Simulation summary

crystal & system & method & remark & net Ir gain per ALD cycle at a substrate temperature of 100 °C [atoms/nm²] \\
\hline
thermal atomic layer deposition of Ir on the (111) face of iridium by successive exposures to dicarbonyl(cyclopentadienyl)iridium(I), O2 and H2 & doses: 10 Pa for 2 s then 100 Pa for 10 s then 100 Pa for 10 s, with 5 s purges & a mean-field microkinetic model on optB88-vdW//rev-vdW-DF2 (worse than guessing on published processes) & this model missed its lab check; the precursor already loosens a ligand as it lands; the model has no sink for the precursor's carbon, so any that stays limits growth; no growth of Ir, with solid C favoured; that may be false, as this functional puts deposition too far uphill & 0.00 \\